Simulation summary

Y2RuGe2 in C2/m by r2SCAN meta-GGA -> formation energy -0.88 eV per atom
orthorhombic CaTeO₄ in Pbcn by HSE06 hybrid DFT -> theoretical least direct gap 4.35 eV
cubic Mo₂MgO₄ in Fd3̄m, start: r²SCAN+U by spin-polarised G0W0@r2SCAN+U -> margin from the conduction edge up to the lowest empty d level by G0W0 from r2SCAN+U 0.00 eV
rhombohedral TlFeB₂O₆ in R3̄ by the RPA on formation and cohesion (on r2SCAN's orbitals) -> cohesive energy by the RPA 5.17 eV per atom, formation energy by the RPA -1.93 eV per atom
monoclinic CuCo₂Fe₈(601) surface in C2/m by r2SCAN meta-GGA -> surface energy 2.46 J/m²
In2AlN3 in Cmc21 by HSE06 hybrid DFT -> theoretical least direct gap 2.06 eV, theoretical band gap with spin-orbit coupling 2.06 eV
monoclinic MoHgO₄ in C2/c by r2SCAN meta-GGA -> bulk modulus 72 GPa
pyrochlore Hf₂Y₂O₇ in Fd3̄m by derived from the RPA on formation and cohesion (on r2SCAN's orbitals) -> formation energy per O atom by the RPA -6.04 eV
AsSe2 in C2 by diffusion Monte Carlo on cohesion (with LDA's fixed nodes) -> cohesive energy by diffusion Monte Carlo 2.69 eV per atom
Ag2HgSnSe2S2 in Pc, (010) surface by r2SCAN+rVV10 -> surface energy 0.28 J/m²
tetragonal Ga₅Rh₄Fe in P4/mmm by PBEsol+DMFT at 600 K with a fixed double counting, paramagnetic -> paramagnet's gap by DMFT 0.0 eV, mass enhancement by DMFT 1.78, electronic heat capacity coefficient γ by DMFT, per formula unit 14.8 mJ/(mol K²), largest instantaneous local moment along one axis by DMFT 1.98 μB, lasting local moment by DMFT 1.02 μB
α-Co₂P₂O₇ by r2SCAN+U -> shear modulus 56 GPa, Young's modulus 146 GPa